{"formula": "intermetallic NiPtAu2", "sg": "P4mm", "xc": "DFT-r2SCAN", "mass per unit volume [g/cm³]": 17.6}
{"formula": "CaAg(SeO3)2", "sg": "C2/c", "xc": "DFT-r2SCAN", "bulk/shear modulus ratio": 3.79, "longitudinal sound velocity [km s⁻¹]": 3.64, "sound velocity v_T (shear mode) [km s⁻¹]": 1.61, "average speed of sound [km s⁻¹]": 1.81, "Debye temperature (Θ_D) [K]": 219, "κ_min [W/(m K)]": 0.63}
{"formula": "Zr3Nb2Ge3 (zirconium niobium germanide)", "sg": "P63/mcm", "xc": "DFT-r2SCAN", "average Bader volume of Zr [Å3]": 16.9, "average Bader volume of Nb [Å3]": 16.0, "average Bader volume of Ge [Å3]": 22.1}
{"formula": "Cr2Ti4O11", "sg": "P-1", "xc": "DFT-HSE06", "theoretical VBM–CBM gap [eV]": 2.84}
{"formula": "intermetallic SrAuAl2", "sg": "Cmcm", "xc": "DFT-r2SCAN", "CIELAB lightness L*": 77, "colour parameter a*": 6, "CIE b*": -1, "CIELAB chroma C*": 7}
{"formula": "Pb2TiF8 (lead titanium fluoride)", "sg": "C2/m", "xc": "r2SCAN+SOC", "r2SCAN band gap with spin-orbit coupling [eV]": 3.50}
{"formula": "intermetallic LaZnIn", "sg": "P63/mmc", "xc": "DFT-r2SCAN", "bulk modulus K [GPa]": 59}
{"formula": "intermetallic HfTiRh2", "sg": "P4/mmm", "xc": "DFT-r2SCAN", "absolute value of eQV_zz/h at the titanium nucleus [MHz]": 2.54, "frequency of the uppermost Ti NQR line [MHz]": 0.543, "V_zz at the Rh nucleus [×10²¹ V/m²]": -2.85, "electric field gradient asymmetry η at the rhodium nucleus": 0.34}
{"formula": "antiferroelectric NaCN", "xc": "DFT-HSE06", "theoretical smallest direct gap [eV]": 7.09, "theoretical band gap with SOC [eV]": 6.85}
{"formula": "ScCo2Sn2", "sg": "Pmmn", "xc": "DFT-r2SCAN", "mean Bader charge on scandium atoms [e]": 1.48, "mean Bader charge on cobalt atoms [e]": -0.67, "mean Bader charge on tin atoms [e]": -0.07}
{"formula": "(NO2)RuF6", "sg": "Cmmm", "xc": "r2SCAN+rVV10", "average Bader volume of Ru [Å3]": 9.2, "average Bader volume of N [Å3]": 6.2, "average Bader volume of O [Å3]": 12.4, "average Bader volume of F [Å3]": 14.0}
{"formula": "intermetallic NbFe2Pd6", "sg": "C2/m", "xc": "r2SCAN+SOC", "MAE/V [MJ/m³]": 0.43, "magnetocrystalline anisotropy energy [meV per magnetic atom]": 0.18, "anisotropy field B_a [T]": 1.8, "magnetic hardness parameter": 1.20, "theoretical maximum energy product [kJ/m³]": 76, "spin-only saturation magnetization μ₀M_s [T]": 0.62}